Simulation summary

InKSe2 [I4/mcm] was studied in DD-r²SCANH with spin-orbit coupling, where its excess of the least direct gap over the band gap by DD-r2SCANH equals 0.00 eV.
sphalerite-type CdSe was studied in DD-r²SCANH with spin-orbit coupling, where its excess of the least direct gap over the band gap by DD-r2SCANH equals 0.00 eV.
NbNaO3 [C2/c] was studied in DD-r²SCANH with spin-orbit coupling, where its excess of the least direct gap over the band gap by DD-r2SCANH equals 0.02 eV.
SrCdHf2O6 [Pmn21] was studied in DD-r²SCANH with spin-orbit coupling, where its excess of the least direct gap over the band gap by DD-r2SCANH equals 0.02 eV.
BaO [P42/mmc] was studied in DD-r²SCANH with spin-orbit coupling, where its excess of the least direct gap over the band gap by DD-r2SCANH equals 0.39 eV.
Within DD-r²SCANH with spin-orbit coupling, fergusonite NbLuO4 [C2/c] is found to have an excess of the least direct gap over the band gap by DD-r2SCANH of 0.10 eV.
thortveitite-type Lu2Si2O7 was studied in DD-r²SCANH with spin-orbit coupling, where its excess of the least direct gap over the band gap by DD-r2SCANH equals 0.00 eV.
Within DD-r²SCANH with spin-orbit coupling, BaCO3 [P-62m] is found to have an excess of the least direct gap over the band gap by DD-r2SCANH of 0.05 eV.
CaC2 [C2/m] was studied in DD-r²SCANH, where its excess of the least direct gap over the band gap by DD-r2SCANH equals 0.26 eV.
Within DD-r²SCANH, β-BeO is found to have an excess of the least direct gap over the band gap by DD-r2SCANH of 0.04 eV.
CaAl2O4 [P21/c] was studied in DD-r²SCANH, where its excess of the least direct gap over the band gap by DD-r2SCANH equals 0.05 eV.
YRb2SbSe2S2 [R-3m] was studied in DD-r²SCANH with spin-orbit coupling, where its excess of the least direct gap over the band gap by DD-r2SCANH equals 0.61 eV.
Zr2Sc2O7 [Amm2] was studied in DD-r²SCANH with spin-orbit coupling, where its excess of the least direct gap over the band gap by DD-r2SCANH equals 0.22 eV.
Sc2Be3Sr2SiO10 [R3m] was studied in DD-r²SCANH with spin-orbit coupling, where its excess of the least direct gap over the band gap by DD-r2SCANH equals 0.02 eV.
MgSiF6 [R-3] was studied in DD-r²SCANH, where its excess of the least direct gap over the band gap by DD-r2SCANH equals 0.00 eV.
NbVO5 [Pnma] was studied in DD-r²SCANH with spin-orbit coupling, where its excess of the least direct gap over the band gap by DD-r2SCANH equals 0.04 eV.
AlPO4 [I-42m] was studied in DD-r²SCANH, where its excess of the least direct gap over the band gap by DD-r2SCANH equals 0.85 eV.
Within DD-r²SCANH with spin-orbit coupling, ZrSrO3 [P63/mmc] is found to have an excess of the least direct gap over the band gap by DD-r2SCANH of 0.20 eV.
GaBa2SbO6 [Fm-3m] was studied in DD-r²SCANH with spin-orbit coupling, where its excess of the least direct gap over the band gap by DD-r2SCANH equals 0.00 eV.
Within DD-r²SCANH with spin-orbit coupling, WS2 [P-62c] is found to have an excess of the least direct gap over the band gap by DD-r2SCANH of 0.10 eV.
PON [C2] was studied in DD-r²SCANH, where its excess of the least direct gap over the band gap by DD-r2SCANH equals 0.27 eV.
Within DD-r²SCANH with spin-orbit coupling, LiPaUO6 [P321] is found to have an excess of the least direct gap over the band gap by DD-r2SCANH of 0.04 eV.
ilmenite-type PbCaO3 [R-3] was studied in DD-r²SCANH with spin-orbit coupling, where its excess of the least direct gap over the band gap by DD-r2SCANH equals 0.23 eV.
Within DD-r²SCANH with spin-orbit coupling, orthorhombic Cu2BaS2 is found to have an excess of the least direct gap over the band gap by DD-r2SCANH of 0.00 eV.